Calculated properties

ωB97M-V//ωB97X-D3(BJ) predicts that the gas-phase dissociative ionization e⁻ + SiMe(vinyl) → Si(vinyl)⁺ + CH3 + 2 e⁻ (remark: not checked against measurements) has a thermodynamic threshold energy at 0 K of 9.79 eV. PBEsol ΔSCF on r2SCAN+rVV10 geometries predicts that a Cl atom (bonded to B; one of 3 alike) of intact adsorbed BCl3 on α-quartz SiO$_{2}$(0001) surface at a geminal hydroxyl coverage of 9.7 nm⁻² (coverage 0.70 per nm²) (remark: not checked against measurements) has a ΔBE(Cl 2p3/2) vs. Cl bonded to B in BCl$_{3}$(g) of -2.01 eV. HSE06 predicts that the Cu interstitial (Cu$_{\mathrm{i}}$) in gallium phosphide has a closest copper–phosphorus distance, charge state +1 of 2.37 Å and a closest copper–phosphorus distance, charge state 0 of 2.38 Å. HSE06 on r2SCAN geometries predicts that an In atom (bonded to 6 O; to 5 O without the defect; 3.56 Å from the defect) at an O vacancy holding one H (charge -1; as H on metal; the missing O was bonded to 2 In, 1 Ga and 1 Zn; nearest metals In at 1.5 Å, In at 1.8 Å, In at 2.6 Å, In at 2.8 Å and Ga at 3.4 Å) in amorphous In-Ga-Zn oxide (In:Ga:Zn = 2:3:1) (remark: such values missed their lab check, which had only other elements; a learned potential made the glass; metals trap two of the electrons, and in HSE06 such forms are almost never as stable as charge +1) has a ¹¹⁵In nuclear quadrupole coupling constant (C_Q) of 179 MHz. scalar-relativistic r2SCAN gives an isolated pair of neutral Mg and Al atoms (lowest electronic state found, classical scattering by the repulsive part of the potential, by centre-of-mass energy) (remark: not checked against measurements) a diffusion cross-section Q⁽¹⁾ at E = 100 eV of 2.45 Å², a diffusion cross-section Q⁽¹⁾ at E = 300 eV of 1.36 Å², a diffusion cross-section Q⁽¹⁾ at E = 1000 eV of 0.569 Å² and a diffusion cross-section Q⁽¹⁾ at E = 3000 eV of 0.225 Å². TASK gives an O vacancy near the interface of amorphous Al$_{2}$O$_{3}$ on the (001) surface of bixbyite In$_{2}$O$_{3}$ (0.1 Å into the amorphous Al2O3 from interface 1, at a site bonded to 2 Al + 2 In) (remark: one site in one model; a nearby site is lower; a lower state of another sort isn't counted; includes a wider rearrangement of the stack; not converged with the cell's size; a lower structure may be missing; the same calculation in HSE06 missed its lab check) a disproportionation energy U_eff for 2 D^q → D^(q+1) + D^(q−1), q = +1 of -0.27 eV. r2SCAN on HSE06 geometries gives a Cr substitutional (Cr$_{\mathrm{Si}}$) in silicon (charge -1, spin 3/2, about C3v symmetry, nucleus: Si with 4 Si at 2.36 Å, 3.84 Å from the atom with the most spin, mean of 6 alike) (remark: the isotropic part lacks core polarization) a Fermi-contact hyperfine coupling a for silicon-29 of -6.73 MHz and an anisotropic ²⁹Si hyperfine constant b (A∥ = a + 2b) of -0.13 MHz. ωB97M-V//ωB97X-D3(BJ) predicts that the vapor-phase elimination of atomic I from GaFI$_{2}$ to give GaFI (remark: not checked against measurements) has a D_0 of 2.72 eV. PBEsol on HSE06 geometries predicts that the vacancy-F pair (Vac$_{\mathrm{O}}$–F$_{\mathrm{O}}$) in HZO in Pc (polar orthorhombic phase, Hf and Zr in alternate (001) planes, charge 0, spin 1/2, on the O site with 2 Hf and 1 Zr at a mean 2.11 Å and the O site with 2 Hf and 2 Zr at a mean 2.19 Å, about C1 symmetry, nucleus: Zr with 6 O at 2.07 to 2.25 Å, with the most spin) (remark: not checked against measurements) has a ⁹¹Zr quadrupole coupling constant C$_{Q}$ of -22.4 MHz. r2SCAN gives an O atom (bonded to 1 In and 2 Zn; to 2 In and 2 Zn without the defect; 2.89 Å from the defect) at interstitial H (charge -1; as a hydroxyl; nearest metals Ga at 2.5 Å, In at 2.6 Å, Zn at 2.8 Å, In at 3.0 Å and In at 3.1 Å) in InGaZnO$_{4}$ in a low-density amorphous state at 5.24 g/cm³ (remark: not checked against measurements; a learned potential made the glass; metals trap two of the electrons, and in HSE06 such forms are almost never as stable as charge +1; without the cell's charged background, about 0.2 eV higher per unit of positive charge; with the core hole its sign may differ) a ΔE$_{B}$(O 1s, initial state) with respect to the pristine-film O average of -0.73 eV and a ΔE$_{B}$(O 1s, initial state) with respect to the same site in the defect-free cell of -0.41 eV. HSE06 on r2SCAN+rVV10 geometries gives Fe-doped tetragonal (P42/nmc) Hf$_{0.5}$Zr$_{0.5}$O$_{2}$ with Fe on 18.8% of cation sites and compensating vacancies on 4.69% of O sites (stress-free, one quasi-random Hf13Zr13Fe6O61 cell) (remark: not checked against measurements; the tetragonal cell is distorted, and is tetragonal only on average) a highest occupied level relative to that of the polar Pca2_1 phase, aligned at the anions of 0.05 eV and a CBO with respect to the polar Pca21 phase, aligned at the anions of 0.26 eV. RPBE gives H at the coincidence interface of Cu(111) with Si-terminated 3C-SiC(111) (one solute atom per 0.72 nm², matched at 13:9 surface cells, rotated by 13.9°, SiC strained by -1.4% and -1.4%) (remark: the same calculation in r2SCAN missed its lab check; an idealized interface, with no sites tried inside the SiC; the conductor would break within itself first; includes a transfer of charge that parted faces wouldn't have) a Rice-Wang ΔW$_{sep}$ per solute, solute retained on the cleaved SiC surface (< 0 embrittling) of -1.80 eV.